formula & system & method & remark & result \\
\hline
Mo adatom on the Si-terminated (112) surface of C11b MoSi$_{2}$ & as-cleaved surface cell kept, top atoms shifted to the lowest minimum found & PBEsol + transition-state theory with r2SCAN vibrations & the same calculation in r2SCAN missed its lab check on pure metals' adatoms; a lower path may exist; may depend on the cell's size; uses lower magnetic states in which it wasn't relaxed; this form of the face wouldn't be stable in equilibrium & log10 of the single-defect diffusivity in the [11$\bar{1}$] direction in cm² s⁻¹ at 300 °C -15.1 \\
the Si vacancy on Si/W-terminated C11b WSi2(110) & ideal cut & PBEsol + transition-state theory with r2SCAN vibrations & the same calculation in r2SCAN missed its lab check on pure metals' adatoms; this ideal face wouldn't be stable in equilibrium & log10 of the single-defect diffusivity in the [$\bar{1}$10] direction in cm² s⁻¹ at 300 °C -8.4 \\